DFT results

ScAgSi2O6 [C2/c]
functional: r²SCAN
atomic volume: 11.7 Å³/atom

AlTaTi2C2 [P6_3/mmc]
functional: r²SCAN
atomic volume: 12.9 Å³/atom

C16H8Cl2CuN2O4 [P2_1]
functional: r2SCAN+rVV10
atomic volume: 10.8 Å³/atom

Bi2Ac5O10Cl [C2/m]
functional: r²SCAN
atomic volume: 19.6 Å³/atom